zinc-blende AlP [F-43m], interstitial Cr
functional: r²SCAN with HSE06 band edges
remark: a lower state may be missing; a charge may not be stable; a further charge may be stable
maximum stable charge state, q_max: 2 e

reaction Ni(cyclo[CCHCHCHCH])(CH2CHCH2)* → Ni(CH2CHCH2)* + cyclo[CCHCHCHCH]* on Ni/Si-terminated NiSi(111)
functional: harmonic transition-state theory on optB88-vdW//rev-vdW-DF2
remark: the same calculation in rev-vdW-DF2 missed its lab check on barriers; the barrier may be far too high, as the path may not begin at the reactant's lowest pose; DFT didn't follow the whole path
log10 of the rate constant of the forward reaction in s⁻¹ at 200 °C: 7.0
log10 of the rate constant of the forward reaction in s⁻¹ at 300 °C: 7.9
log10 of the rate constant of the forward reaction in s⁻¹ at 400 °C: 8.5
common logarithm of the rate constant of the back reaction in s⁻¹ per site, at 300 °C and unit coverages: 4.0

BF₃ adsorption on the pristine TiN(111) slab with Ti termination, intact molecule, surface coverage 1.08 nm^-2
functional: r²SCAN+rVV10
remark: the slab's magnetism is unchecked; the slab's magnetism is probably much exaggerated
shortest bond from adsorbate B to surface Ti: 2.43 Å
shortest bond from adsorbate F to surface Ti: 2.19 Å
largest change in B-F bond length on adsorption: 0.108 Å

InGaZnO₄ (amorphous, low density, 4.75 g/cm³), Zn atom (bonded to 3 O; 3.60 Å from the defect) at an O vacancy (charge 0; the missing O was bonded to 3 In; nearest metals In at 1.8 Å, In at 1.9 Å, In at 2.3 Å, Ga at 3.2 Å and Zn at 3.6 Å)
functional: LAK on r²SCAN geometries
remark: such values missed their lab check; a learned potential made the glass
C_Q(⁶⁷Zn): 52.1 MHz

H/Si(001)-(2×1), H-covered everywhere but the reaction site, reaction SiH2Cl* + H* → SiH2* + HCl(g) (elimination from an adsorbed fragment; the group's Cl leaves with the other site's H, and its Si atom bonds to that site) at neighbouring atoms of two dimers in one row (Ge-SiH2Cl and Ge-H), surface cell area 2.36 nm²
functional: r²SCAN+rVV10
Si-Ge internuclear distance across the new bond in the optimized product structure: 2.45 Å

adsorbate-free Cu(111) surface, ordered monolayer of the amine C18H39N (R-NH2 → RNH2*, R = octadecyl), surface density 5.21 molecules per nm², 2 in each cell
functional: rev-vdW-DF2
remark: not checked against measurements
SAM formation energy per molecule vs the unfunctionalized surface and gas-phase precursor (negative if exothermic): -1.96 eV
monolayer formation energy per unit area from the uncoated surface and the gas (negative if favourable): -10.2 eV/nm²
work function of the surface without the monolayer: 5.07 eV

(Zn, Ti)-codoped w-Al₀.₆₇Sc₀.₃₃N with Zn on 8.33% and Ti on 8.33% of cation sites, zero stress, single Al₂₄Sc₁₆Ti₄Zn₄N₄₈ SQS, monodomain state
functional: r²SCAN+rVV10
remark: this method missed its lab check; uncertain, as one strain is very soft; functionals disagree widely
piezoelectric strain coefficient d33: 41.4 pm/V

cubic Y₂O₃, Nb_Y center, at the 8a Wyckoff position with 6 O nearest neighbours, average distance 2.28 Å
functional: r²SCAN with HSE06 band edges
remark: such peaks were too low in GaN
peak photon energy emitted if hole capture by the +1 charge state is radiative: 2.63 eV